First-principles data

Task: estimate the r2SCAN + SOC result for p-type carriers in Sb$_2$O(SO$_4$)(TeO$_3$) (P$\bar{1}$).
Answer: S at carrier concentration 1e+18 cm⁻³ and T = 300 K 578 uV/K, S at carrier concentration 1e+19 cm⁻³ and T = 300 K 381 uV/K, S at carrier concentration 1e+20 cm⁻³ and T = 300 K 194 uV/K and S at carrier concentration 1e+21 cm⁻³ and T = 300 K 68 uV/K

Q: What does HSE06 + SOC give for n-type carriers in La$_2$S$_3$ (Pnma)?
A: The S at carrier concentration 1e+18 cm⁻³ and T = 300 K is -388 uV/K, the S at carrier concentration 1e+19 cm⁻³ and T = 300 K is -198 uV/K and the S at carrier concentration 1e+20 cm⁻³ and T = 300 K is -62 uV/K.

Q: What does HSE06 + SOC give for p-type carriers in Ba$_2$YO$_3$F (P4/nmm)?
A: The S at carrier concentration 1e+18 cm⁻³ and T = 300 K is 603 uV/K, the S at carrier concentration 1e+19 cm⁻³ and T = 300 K is 407 uV/K, the S at carrier concentration 1e+20 cm⁻³ and T = 300 K is 224 uV/K and the S at carrier concentration 1e+21 cm⁻³ and T = 300 K is 122 uV/K.

Q: What does r2SCAN + SOC give for n-type carriers in KLaFe(CN)$_6$ (P$\bar{3}$1c) (remark: The electrons are so heavy that they may hop rather than move in bands, which the calculation assumes)?
A: The S at carrier concentration 1e+18 cm⁻³ and T = 300 K is -873 uV/K, the S at carrier concentration 1e+19 cm⁻³ and T = 300 K is -674 uV/K, the S at carrier concentration 1e+20 cm⁻³ and T = 300 K is -476 uV/K and the S at carrier concentration 1e+21 cm⁻³ and T = 300 K is -275 uV/K.